1. amorphous In-Ga-Zn-O (In:Ga:Zn = 3:2:1), O atom (bonded to 3 In and 1 Ga; 2.40 Å from the defect) at an O vacancy (charge +2; the missing O was bonded to 2 In, 1 Ga and 1 Zn; nearest metals In at 2.3 Å, In at 2.3 Å, Ga at 2.3 Å, Zn at 2.4 Å and Ga at 3.6 Å): HSE06 on r2SCAN geometries (remark: such values missed their lab check; a learned potential made the glass; includes a lasting rearrangement of the glass; the sign means little, as η is near 1) nuclear quadrupole coupling constant C_Q of ¹⁷O 2.71 MHz
2. o-phase Hf₀.₅Zr₀.₅O₂(100) on an amorphous SiO₂ layer, Hf atom (bonded to 6 O at 2.10 to 2.20 Å; 2.1 Å from the defect's centre; 3.6 Å into the orthorhombic Hf0.5Zr0.5O2 from the interface) at an O vacancy (charge 0; 4.5 Å into the orthorhombic Hf0.5Zr0.5O2 from the interface) in a stack: PBEsol ΔSCF on HSE06 geometries (remark: atoms' shifts narrowly missed their lab check; one small model of the interface; the alloy is an ordered stand-in; the frozen core made Hf's shifts 21% too large in test molecules) Hf 4f core-level shift (CLS) referenced to the same atom in the defect-free cell -0.31 eV, Hf 4f ΔBE, initial-state part (with defect minus without, same atom) 0.12 eV, final-state (screening) contribution to the Hf 4f binding energy shift relative to the same atom in the defect-free structure -0.43 eV
3. Pca2₁ ZrO₂ with 12.5% Ga on cation sites, compensated by vacancies on 3.12% of O sites, clamped to the polar phase's (001) plane at +2% biaxial strain, in its own lowest orientation, one quasi-random Zr28Ga4O62 cell: r2SCAN (remark: not checked against measurements; the best-oriented polar phase is strongly distorted) relative energy ΔE (vs. monoclinic film) 25.8 meV per formula unit
4. the reaction SiH3Cl* → SiH3* + Cl* on Si-terminated Mo3Si(110) precovered with 5.9 I per nm², 1.35 nm² cell: RPBE//rev-vdW-DF2 (remark: it binds differently on the clean surface) transition-state energy relative to that on the clean surface, both referenced to the gas phase 3.03 eV
5. otherwise clean Ge(111)-2×2 with adatoms, reaction CH3* + H* → CH4(g) (recombinative desorption) at an adatom and the nearest rest atom (Ge-CH3 and Sn-H), 1.66 nm² cell: transition-state theory on rev-vdW-DF2//r2SCAN+rVV10 (remark: r2SCAN+rVV10 missed its lab check on barriers) decadic logarithm of the kinetic constant for passing over the barrier, k in s⁻¹, at 300 °C -2.7, decadic logarithm of the kinetic constant for passing over the barrier, k in s⁻¹, at 400 °C -0.3, decadic logarithm of the kinetic constant for passing over the barrier, k in s⁻¹, at 500 °C 1.4
6. the transition state of the gas-phase protolysis BCl2NH2 + NH3 → BCl(NH2)2 + HCl, singlet path: ωB97X-D3(BJ) r(B–Cl) for the bond being broken 2.64 angstrom, bond order (Mayer) of the B–Cl bond undergoing cleavage 0.40, r(H–N) for the bond being broken 1.10 angstrom, bond order (Mayer) of the H–N bond undergoing cleavage 0.71, B···N separation in the nascent bond 1.55 angstrom, Mayer bond order of the incipient B···N bond 0.97
7. the reaction Ni(acac)2(g) + CH3OH(g) → Ni(s) + 2 Hacac(g) + HCHO(g), Hacac: acetylacetone (enol), acac: acetylacetonate: r2SCAN+rVV10//rev-vdW-DF2 (remark: this method missed its lab check, putting depositions too far uphill) ΔE_elec of reaction 0.97 eV, free energy change of the reaction at 200 °C, 1 bar of each gas -0.05 eV, free energy change of the reaction at 300 °C, 1 bar of each gas -0.23 eV, free energy change of the reaction at 400 °C, 1 bar of each gas -0.40 eV
8. 4H-silicon carbide in P6₃mc, No. 186, defect pair of vanadium replacing Si and C on the Si site, 4H polytype, charge 0, C1 symmetry, local vibrational mode: the highest of 6, mostly of atoms other than the defect's C, in a phonon gap: r2SCAN (remark: its lab check passed, but had no case like this) harmonic vibrational frequency shift on substituting ¹³C for the defect's ¹²C -1.6 cm-1, ¹²C→¹³C isotope shift of the harmonic frequency for one C atom 1.67 Å from the defect's C -6.6 cm-1
9. extra Sc atom in porous OSG (SiCOH) with CH3:Si = 2:3, mean over cells' lowest sites: PBEsol on r2SCAN geometries (remark: not checked against measurements; the glass is a bond-switching model) (+1/+2) thermodynamic transition level above the valence band edge 1.23 eV, (0/+1) thermodynamic transition level above the valence band edge 4.39 eV
10. Ru (ruthenium metal) in P6₃/mmc, No. 194, Cl-H complex (off-center substitutional Cl at the Ru site, interstitial H), 96-site supercell, 2.13 Å apart, sharing no host neighbours, Cl beside 3 Ru, H beside 3 Ru: RPBE on rescaled r2SCAN geometries (remark: not checked against measurements; may include binding to the vacancy beside Cl) binding energy (positive for attraction) 0.205 eV
11. m-phase HfO₂(001) on an amorphous SiO₂ layer, Hf atom (bonded to 6 O at 1.90 to 2.24 Å and 1 H at 1.94 Å; bonded to the added H; 1.6 Å into the monoclinic HfO2 from the interface) at interstitial H (charge -1; 0.4 Å into the monoclinic HfO2 from the interface) in a stack: HSE06 ΔSCF (remark: atoms' shifts narrowly missed their lab check; one small model of the interface; the frozen core made Hf's shifts 21% too large in test molecules) Hf 4f XPS peak shift on the binding-energy scale, measured from the mean position inside the defect-free monoclinic-phase HfO₂ -1.15 eV
12. aqueous reaction in which HBr breaks the Sn-O bond of the Sn(CH₃)(OH)₂-OSn(OH)₂CH₃ cluster (a model for a tin-oxo metal oxide resist), 3 further explicit waters, etchant at 1 mol/L, its parts already together, a path on which the metal first binds the new group: ωB97M-V/SMD//B3LYP-D4 (remark: this method missed its lab check; includes the metal's uptake of water; the metal may hold too few waters; forms with a further bridge, which can be much lower, were left out) reactant-complex free energy at 25 °C, referenced to the free reactants -45.9 kJ mol⁻¹, ΔG_TS1 relative to the sum of the isolated reactants (Sn–Br bond making, T = 25 °C) -37.5 kJ mol⁻¹, Gibbs free energy of TS2 (Sn–O bond cleavage) relative to the separated reactants at 25 °C -42.2 kJ mol⁻¹, G(product complex) − G(separated reactants) at 25 °C -50.5 kJ mol⁻¹
13. zircon-type ZrSiO₄, Ge replacing Zr: DD-RSH-CAM (remark: the carriers may be the host's own; a charge may not be stable; a further charge may be stable) highest stable charge q 2 e
14. polar Pca2₁ Hf₀.₅Zr₀.₅O₂ with cation-site fractions of 12.5% Al and 6.25% Mo, stress-free, one quasi-random Hf13Zr13Al4Mo2O64 cell, single domain, axis 1 the long one and 3 along the polarization as counted from fluorite: r2SCAN+rVV10 (remark: not checked against measurements) stiffness coefficient C44 68 GPa, stiffness coefficient C55 44 GPa, stiffness coefficient C66 88 GPa
15. gaseous CH2=CF, name: 1-fluorovinyl radical: G0W0@ωB97X-D3(BJ)//ωB97X-D3(BJ) (remark: not checked against measurements) binding energy of occupied level 1 counted down from the HOMO, degenerate levels counted once 10.7 eV, binding energy of occupied level 2 counted down from the HOMO, degenerate levels counted once 10.8 eV, binding energy of occupied level 3 counted down from the HOMO, degenerate levels counted once 10.9 eV, binding energy of occupied level 4 counted down from the HOMO, degenerate levels counted once 15.4 eV, binding energy of occupied level 5 counted down from the HOMO, degenerate levels counted once 16.8 eV, binding energy of occupied level 6 counted down from the HOMO, degenerate levels counted once 17.3 eV
16. bare Rh(111), band of the antisymmetric Ti-Cl stretch of Cl bonded to Rh and Ti (one mode per cell) at the reacting site before the step TiCl3* → TiCl2* + Cl* (earlier: TiCl4 dissociates at its bond to Cl), 1.0 nm² cell: rev-vdW-DF2 average length of the bonds undergoing the stretching vibration 2.312 angstrom
17. the gas-phase dissociative ionization e⁻ + Cr(C2Me2)(CO)4 → Cr(CO)4 + MeC≡CMe⁺ + 2 e⁻, C2Me2: 2-butyne: r2SCAN-D4//ωB97X-D3(BJ) (remark: not checked against measurements) thermochemical threshold at 0 K 11.17 eV
18. amorphous In-Ga-Zn-O (In:Ga:Zn = 5:1:6), Zn atom (bonded to 4 O at 1.88 to 2.03 Å), defect-free, quenched sample 7: LAK on r2SCAN geometries (remark: such values missed their lab check; a learned potential made the glass; the sign means little, as η is near 1) ⁶⁷Zn NMR quadrupolar coupling parameter C_Q 14.0 MHz
19. rutile stannic oxide, Ca replacing Sn, in its lowest form at each charge: r2SCAN (remark: not checked against measurements) V_rel (q = -2, EF = VBM) 12.3 Å3, defect relaxation volume in charge state -2 at EF = E_CBM -4.9 Å3, ∂E^f/∂ε_biax, (001) plane, tensile ε > 0, q = -2, EF = VBM -183 meV/%, formation energy strain slope, uniaxial tension ∥ [100], q = -2, EF − E_VBM = 0 -37 meV/%
20. bare Mo(110), gain peak (mostly the C-H stretch of CH3 bonded to two Mo and Pt) in the infrared difference spectrum (after less before, reacting groups only, field normal to the surface, 20 cm-1 line width) of the step Pt(MeCp)Me3 → Pt(MeCp)Me2* + Me*, 1.1 nm² cell: r2SCAN+rVV10 (remark: not checked against measurements; other bonds also changed, which the equation doesn't show; the product may have lower forms) IR intensity gained per cell (single-line equivalent at equal height) 1.1 km/mol
21. amorphous In-Zn oxide (In:Zn = 1:3), O atom (bonded to 2 In and 2 Zn; 2.91 Å from the defect) at an O vacancy holding one H (charge -1; as H on metal; the missing O was bonded to 3 In and 1 Zn; nearest metals Zn at 1.8 Å, In at 1.9 Å, Zn at 2.0 Å, In at 2.8 Å and In at 3.7 Å): r2SCAN (remark: not checked against measurements; a learned potential made the glass; it may ionize in a larger cell; metals trap two of the electrons, and in HSE06 such forms are almost never as stable as charge +1; includes a lasting rearrangement of the glass; without the cell's charged background, about 0.2 eV higher per unit of positive charge; with the core hole its sign may differ) initial-state O 1s binding energy relative to the average for oxygen in the defect-free film -0.05 eV, O 1s BE shift (initial state only, same atom, defective minus pristine) 0.19 eV
22. β-Si3N4 in P63/m, Al on Si's site next to a vacancy of N, on the N site with 3 Si neighbours at a mean 1.73 Å, net spin 1 μB at charge +1 and 0 μB at charge 0: DD-r2SCAN + one-dimensional multiphonon theory with HSE06 coupling (remark: one charge is never the lowest (negative U); from an extrapolated curve; such values missed their lab check badly, and real capture can be far faster) direct nonradiative multiphonon hole capture cross section at T = 300 K, initial charge state 0 4.8e-16 cm²
23. vacant arsenic site near the boundary between the HfO₂ overlayer and gallium-terminated GaAs(001), 4.7 Å into the GaAs from interface 1, the upper cation-terminated (001) face of GaAs against HfO2, at a site bonded to 4 Ga: HSE06 (remark: one site in one model; the defect moves or rebonds away from this site) total spin moment in charge state -3 0.00 Bohr magnetons, shortest Ga-Ga distance across the vacancy in charge state -3 2.41 angstrom
24. regular Hf-O bond in the near-interface region of HfO₂ on the In-terminated (001) surface of InAs, 3.2 Å into the amorphous HfO2 from interface 1, the upper cation-terminated (001) face of InAs against HfO2, total charge 0, reaction: among the atoms of Hf-O + H2, a step that breaks In-O, In-O, O-Hf, O-Hf, Hf-O and H-H and forms In-O, In-H, O-Hf, O-H, O-Hf, Hf-O and Hf-O: RPBE (remark: one path at one site in one model; not checked against measurements) EFS − EIS 0.19 eV
25. a-InGaZnO₄ with 6.9 surface OH sites per nm², band of the symmetric Si-Cl stretch of Cl bonded to Si (mixed with the skeletal bend at Si bonded to two Cl, O and Si; the 3rd highest in wavenumber of 3 such; one mode per cell) at the reacting site before the step O-H* + O-Si(SiCl3)Cl2* → (O)2Si(SiCl3)Cl* + HCl (earlier: Si2Cl6 binds at O-H and loses Cl as HCl; SiCl3 = trichlorosilyl), 1.2 nm² cell: r2SCAN+rVV10 (remark: one small patch, and a learned potential made the glass) average length of the bonds undergoing the stretching vibration 2.054 angstrom, Cartesian interatomic force constant along the bond 14.1 eV/Å², share of the assigned vibration in the band 39 %
26. inward diffusion of H at the Pd(111) surface, the most weakly bound atom of an adsorbed layer of 15.1 H atoms/nm² (9 per cell), with the others left on the surface, from its most stable site up to 2.15 Å deep to that 2.15 to 4.3 Å deep, no tunneling: BEEF-vdW + harmonic transition-state theory on rescaled rev-vdW-DF2 geometries and vibrations (remark: not checked against measurements) log₁₀[k(200 °C)/s⁻¹] 10.2, log₁₀[k(300 °C)/s⁻¹] 10.6, log₁₀[k(400 °C)/s⁻¹] 10.9
27. amorphous In-Ga-Zn oxide (In:Ga:Zn = 1:2:1), O atom (bonded to 1 In, 2 Ga and 1 Zn; 3.18 Å from the defect) at an O vacancy (charge +2; the missing O was bonded to 1 In and 2 Ga; nearest metals Ga at 2.0 Å, In at 2.4 Å, Ga at 3.0 Å, Ga at 3.1 Å and Ga at 3.2 Å): r2SCAN (remark: such values missed their lab check; a learned potential made the glass) nuclear quadrupole coupling constant C_Q of ¹⁷O 2.36 MHz, EFG tensor asymmetry 0.72
28. film of SiO₂ on (001) Si₀.₇₅Ge₀.₂₅ fully strained to Si, Ge atom (bonded to 3 Si at 2.39 to 2.47 Å; 2.1 Å from the defect's centre; 7.4 Å into the Si0.75Ge0.25 from the interface) at a Ge vacancy (charge -1; spin moment 1 μB; 6.3 Å into the Si0.75Ge0.25 from the interface) in a stack: HSE06 (remark: one small model of the interface; the alloy is an ordered stand-in) germanium partial atomic charge (IAO scheme, ground state) -0.22 e
29. amorphous In-Ga-Zn-O (In:Ga:Zn = 10:1:1), In atom (bonded to 6 O at 2.06 to 2.37 Å), defect-free, quenched sample 5: LAK on r2SCAN geometries (remark: such values missed their lab check, which had only other elements; a learned potential made the glass) ¹¹⁵In NQCC (C_Q) 355 MHz
30. Si(111) with a full monolayer of H in on-top sites, band of the twist of CH2 bonded to C and N (3 modes per cell) at the reacting site after the step Si-H* + Hf(NEtMe)4 → Si-Hf(NEtMe)3* + HNEtMe, 1.2 nm² cell: rev-vdW-DF2 (remark: not checked against measurements; the product may have lower forms) IR intensity per cell from the dynamic dipole normal to the surface 1.4 km/mol
31. ScCl₃_ads + H_ads → ScCl₂_ads + HCl_ads on the ScSi(010) surface (axes c < a < b) terminated by both Sc and Si: harmonic transition-state theory on RPBE//rev-vdW-DF2 (remark: freeing the products takes more than this barrier; the path's real top is probably higher; only an estimate, as no saddle converged; a reactant or product has no intact minimum) log10 of the forward rate constant in s⁻¹ at 200 °C, per site at unit coverages -17.3, log10 of the forward rate constant in s⁻¹ at 300 °C, per site at unit coverages -11.7, log10 of the forward rate constant in s⁻¹ at 400 °C, per site at unit coverages -7.7
32. hydroxylated (111) surface of MgO with a bridging OH coverage of 13.1 nm⁻², Cl atom (bonded to Mo; one of 2 alike) of intact adsorbed MoO2Cl2, coverage 1.09 per nm²: r2SCAN ΔSCF on r2SCAN+rVV10 geometries (remark: not checked against measurements; a bond of the surface opens; less sure, as electrons probably drifted into a level that the hole pulls down) chemical shift ΔEb of the chlorine 2p3/2 binding energy relative to chlorine bonded to molybdenum in MoO₂Cl₂ vapour -4.80 eV, Cl 2p3/2 core-level shift minus its initial-state part, relative to Cl bonded to Mo in gas-phase MoO₂Cl₂ -1.14 eV